Calculated properties

transition-state theory on r2SCAN-D4//PBE0-D3(BJ) with Lindemann falloff run on the gas-phase reaction AlH2(MeCp) → AlH + cyclo[C(CH3)CHCH2CHCH] (remark: the same calculation in ωB97M-V missed its lab check on main-group rates; the saddle lies below the separated products; a bond opens before this saddle, over an unknown barrier) finished: lg(k_upper / s⁻¹) at 300 °C, 100 Pa of N2 = -5.1
a collision-limit estimate on CCSD(T)//PBE0-D3(BJ) with Lindemann falloff run on gas-phase reaction WOCl → WCl + O (remark: not checked against measurements) finished: lg(k_upper / s⁻¹) at 300 °C, 100 Pa of N2 = -56.3
a collision-limit estimate on CCSD(T)//PBE0-D3(BJ) with Lindemann falloff run on the gas-phase reaction PhMe → cyclo[C(CH2)CHCHCHCHCH] + H (remark: not checked against measurements) finished: lg(k_upper / s⁻¹) at 300 °C, 100 Pa of N2 = -18.1
a collision-limit estimate on CCSD(T)//PBE0-D3(BJ) with Lindemann falloff run on gas-phase reaction SiI3OCH(CH2N(CH3)2)(CH3) → SiI3OCH(CH2NCH3)(CH3) + CH3 (remark: not checked against measurements; a species has a lower, rearranged form) finished: lg(k_upper / s⁻¹) at 300 °C, 100 Pa of N2 = -9.0
a collision-limit estimate on PBE0-D3(BJ) with Lindemann falloff run on gas-phase reaction RuOF4 → RuF4 + O (remark: not checked against measurements; the products need a change of spin) finished: lg(k_upper / s⁻¹) at 300 °C, 100 Pa of N2 = -11.1
a collision-limit estimate on ωB97M-V//PBE0-D3(BJ) with Lindemann falloff run on the gas-phase reaction CH2CHC(O)CHCHCCH → CH2CHCO + CHCHCCH (remark: not checked against measurements) finished: lg(k_upper / s⁻¹) at 300 °C, 100 Pa of N2 = -16.0
a collision-limit estimate on r2SCAN-D4//PBE0-D3(BJ) with Lindemann falloff run on gas-phase reaction CH3CHCH2 → CH2CH + CH3 (remark: not checked against measurements) finished: lg(k_upper / s⁻¹) at 300 °C, 100 Pa of N2 = -17.1
a collision-limit estimate on CCSD(T)//PBE0-D3(BJ) with Lindemann falloff run on the gas-phase reaction CH3NCHC(CH2)OH → CH2C(OH)CHN + CH3 (remark: not checked against measurements) finished: lg(k_upper / s⁻¹) at 300 °C, 100 Pa of N2 = -11.1